According to r2SCAN+rVV10, Mn5CP2 (Pmna, No. 53) has a volume of 12.9 Å^3/atom.